According to rev-vdW-DF2, adsorbed C2H5 on Mo(110) with preadsorbed Br at 5.3 atoms/nm² (in-plane cell area 1.12 nm²) (remark: the layer rearranges into a higher form than its reference, and a lower one may exist) has a nearest surface Mo distance from adsorbate C of 2.33 angstrom, a nearest surface Mo distance from adsorbate H of 2.02 angstrom, a longest C–H bond in the adsorbed species of 1.16 angstrom and a C–C bond length in the adsorbate of 1.53 angstrom.